DFT results

Compound, Space group, System, Theory, Result
MoSSe, P63mc, "freestanding sheet, 4 layers thick", PBE+D3(BJ), average nearest-neighbor distance ⟨dNN⟩ 2.445 Å; geometric thickness (center to center of the outermost atoms) 21.89 Å; average interlayer spacing 6.216 Å
tungsten phosphide (WP), -, "(11-20)-cut slab, thickness ~10 Å, N replacing the outermost P atoms", PBEsol, average nearest-neighbor distance ⟨dNN⟩ 2.271 Å; geometric thickness (center to center of the outermost atoms) 7.321 Å; minimum distance d_min from a substitution site to any atom in the rest of the slab 2.053 Å
ordered Ga0.75Al0.25N, Cm, "(010)-oriented surface, 7.9 Å thin film", LDA, average nearest-neighbor distance ⟨dNN⟩ 1.855 Å; z_max − z_min of the slab's atomic positions 6.341 Å; minimum interatomic distance 1.773 Å
GeNiRuSi, P21, "(001)-oriented surface, 14.3 Å thin film", PBE, average nearest-neighbor distance ⟨dNN⟩ 2.386 Å; z_max − z_min of the slab's atomic positions 13.45 Å; minimum interatomic distance 2.291 Å
WIrO4, Cmmm, "(100) surface, 9.8 Å film", PBEsol, average nearest-neighbor distance ⟨dNN⟩ 1.938 Å; z_max − z_min of the slab's atomic positions 9.269 Å; minimum interatomic distance 1.812 Å
monoclinic lanthanum borate, -, "(010)-oriented surface, 7.7 Å thin film", PBE, average nearest-neighbor distance ⟨dNN⟩ 1.572 Å; z_max − z_min of the slab's atomic positions 7.085 Å; minimum interatomic distance 1.368 Å
ordered Ga0.5Al0.5As, P3m1, "(11-20)-oriented surface, 6.1 Å thin film", PBE, average nearest-neighbor distance ⟨dNN⟩ 2.465 Å; z_max − z_min of the slab's atomic positions 4.513 Å; minimum interatomic distance 2.430 Å
CGe2Si, Cm, "(010)-oriented surface, 4.7 Å thin film", PBEsol, average nearest-neighbor distance ⟨dNN⟩ 2.000 Å; z_max − z_min of the slab's atomic positions 3.937 Å; minimum interatomic distance 1.407 Å
W2Mo, Cmme, "(110) surface, 6.4 Å film", LDA, average nearest-neighbor distance ⟨dNN⟩ 2.592 Å; z_max − z_min of the slab's atomic positions 4.848 Å; minimum interatomic distance 2.546 Å
La2P2TeZn, P-6m2, "(11-20)-oriented surface, 6.9 Å thin film", PBE, average nearest-neighbor distance ⟨dNN⟩ 2.582 Å; z_max − z_min of the slab's atomic positions 4.532 Å; minimum interatomic distance 2.205 Å
lead telluride (PbTe), P63/mmc, "(010)-oriented surface, 3.9 Å thin film", r²SCAN, average nearest-neighbor distance ⟨dNN⟩ 3.157 Å; z_max − z_min of the slab's atomic positions 1.868 Å; minimum interatomic distance 3.157 Å
B2HfV, Pmn21, "(100)-oriented surface, 9.2 Å thin film", PBEsol, average nearest-neighbor distance ⟨dNN⟩ 2.029 Å; z_max − z_min of the slab's atomic positions 7.924 Å; minimum interatomic distance 1.735 Å
CSTa2, R-3m, "(11-20)-oriented surface, 4.9 Å thin film", PBEsol, average nearest-neighbor distance ⟨dNN⟩ 2.223 Å; z_max − z_min of the slab's atomic positions 3.539 Å; minimum interatomic distance 2.068 Å
C14 Mg2Y, P63/mmc, "(10-10) surface, 15.6 Å film", PBEsol, average nearest-neighbor distance ⟨dNN⟩ 3.101 Å; z_max − z_min of the slab's atomic positions 14.16 Å; minimum interatomic distance 2.892 Å
HfO3Zn, R3c, "(11-20)-oriented surface, 5.3 Å thin film", PBEsol, average nearest-neighbor distance ⟨dNN⟩ 1.945 Å; z_max − z_min of the slab's atomic positions 4.516 Å; minimum interatomic distance 1.830 Å
CoGeNiSi, Pmc21, "(010)-oriented surface, 17.7 Å thin film", PBE, average nearest-neighbor distance ⟨dNN⟩ 2.297 Å; z_max − z_min of the slab's atomic positions 16.36 Å; minimum interatomic distance 2.240 Å
tungsten sulfoselenide (WSeS), C2/m, "freestanding sheet, 4 layers thick", r2SCAN+D3(BJ), average nearest-neighbor distance ⟨dNN⟩ 2.443 Å; geometric thickness (center to center of the outermost atoms) 22.72 Å; average interlayer spacing 6.430 Å
IrLaP, I41md, "(110)-oriented surface, 8.7 Å thin film", r²SCAN, average nearest-neighbor distance ⟨dNN⟩ 2.541 Å; z_max − z_min of the slab's atomic positions 7.149 Å; minimum interatomic distance 2.256 Å
Sc2S2Se, I-4m2, "(100) surface, 7.5 Å film", LDA, average nearest-neighbor distance ⟨dNN⟩ 2.450 Å; z_max − z_min of the slab's atomic positions 6.195 Å; minimum interatomic distance 2.305 Å
perovskite magnesium metagermanate, Pnma, "(001)-oriented surface, 7.4 Å thin film", r²SCAN, average nearest-neighbor distance ⟨dNN⟩ 1.896 Å; z_max − z_min of the slab's atomic positions 6.644 Å; minimum interatomic distance 1.769 Å
ordered Hf0.5Zr0.5C, P4/mmm, "(110)-oriented surface, 7.0 Å thin film", PBEsol, average nearest-neighbor distance ⟨dNN⟩ 2.262 Å; z_max − z_min of the slab's atomic positions 4.601 Å; minimum interatomic distance 2.215 Å
Bi2CdSi, I-42d, "(110)-oriented surface, 9.2 Å thin film", r²SCAN, average nearest-neighbor distance ⟨dNN⟩ 2.717 Å; z_max − z_min of the slab's atomic positions 8.111 Å; minimum interatomic distance 2.587 Å
ordered Na0.5Li0.5Cl, P4/mmm, "(110)-oriented surface, 8.1 Å thin film", PBEsol, average nearest-neighbor distance ⟨dNN⟩ 2.585 Å; z_max − z_min of the slab's atomic positions 5.641 Å; minimum interatomic distance 2.432 Å
LT-GePtTi, -, "(110)-oriented surface, 8.5 Å thin film", PBE, average nearest-neighbor distance ⟨dNN⟩ 2.529 Å; z_max − z_min of the slab's atomic positions 6.609 Å; minimum interatomic distance 2.482 Å